First-principles data

1. distrontium magnesium disilicate (No. 14): r2SCAN Si–O nearest-neighbor distance 1.61 Å, Mg–O nearest-neighbor distance 1.94 Å, Sr–O nearest-neighbor distance 2.45 Å
2. CsPbScTe3 (P21/m): r2SCAN+rVV10 Sc–Te nearest-neighbor distance 2.88 Å, Pb–Te nearest-neighbor distance 2.94 Å, Cs–Te nearest-neighbor distance 3.69 Å